Calculated properties

crystal & space group & system & expt. & method & remark & calculated energy gap [eV] \\
\hline
As1 Bi1 Se2 Te1 & - & ultrathin sheet & - & LDA & - & 0.81 \\
In1 N3 Sc1 Y1 & P3m1 & - & - & HSE06 & - & 2.24 \\
B1 PbS & - & strained +2.4% in shear between [001] and [110] & unstrained PbS (Fm-3m): band gap = 0.4 eV (298 K) & WC+SOC & - & 0.00 \\
In1 K1 Te2 & I4/mcm & - & - & HSE06@PBE & - & 1.61 \\
Ge1 O4 Sn1 & Cmmm & - & - & PBEsol & - & 0.93 \\
Sr2BiNbO6 & Pmm2 & - & - & HSE06@PBE & - & 2.75 \\
Ge1 O16 Si6 Sn1 & C2 & +1% biaxial strain parallel to (010) & - & HSE06@PBE & - & 5.85 \\
ilmenite-type MgTiO$_3$ & - & - & band gap = 3.7 eV (298 K) & PBE0 & - & 5.88 \\
Al1 As3 In2 & P-3m1 & - & - & HSE06+D3(BJ) & - & 0.00 \\
6H-SiC & P63mc & - & band gap = 3.03 eV (6H, 0 K, indirect) & PBE & - & 2.02 \\
N2 Nb1 O1 Sc1 & Cmmm & uniaxially strained by +2% along [010], zero transverse strain & - & GLLB-SC & - & 2.64 \\
Cl4 Zr1 & P2/c & - & - & LDA & - & 3.43 \\
O4 Pb3 Zn1 & I4mm & - & - & optB88-vdW & - & 1.71 \\
Al1 Ga5 N6 & Cm & +2.4% biaxial strain parallel to (001) & - & r2SCAN & - & 2.19 \\
Al1 Co2 Ga1 & P4/mmm & uniaxially strained by +3% along [110], zero transverse strain & - & WC & - & 0.00 \\
simple cubic Sb & - & under 1 GPa & Sb (amorphous) at ambient pressure: band gap = 0.1 eV & RPBE & - & 0.00 \\
Al3 Fe1 & Pm-3m & -2.4% biaxial strain parallel to (110) & - & PBE & doubtful & 0.00 \\
In1 N6 Sc2 Y3 & P3m1 & - & - & r2SCAN & - & 0.86 \\
HfZrN2 & C2/m & +3% uniaxial strain along [100] & - & optB88-vdW & - & 0.00 \\
I2 O1 Sr2 & Cmmm & keeping the Ba$_2$OI$_2$ lattice & - & HSE06 & - & 3.24 \\
Na2LiClBr2 & P3m1 & -2% biaxial strain in the (0001) plane & - & HSE06@PBE & - & 5.37 \\
In1 N1 & - & -1.5% biaxial strain parallel to (10-10) & unstrained In1 N1 (wurtzite, P63mc): band gap = 0.7 eV (298 K, approximate) & r2SCAN & doubtful: the gap is so narrow that the bands may be crossed or inverted & 0.09 \\
Al3 Ga2 In1 P6 & Pm & (010)-plane biaxial strain: +1.5%, cell clamped out of plane & - & HSE06@PBE & - & 2.17 \\
Cd1 In2 Se4 & I-42m & - & Cd1 In2 Se4 (phase not stated): band gap = 1.55 eV (298 K) & PBE+D3(BJ) & - & 0.75 \\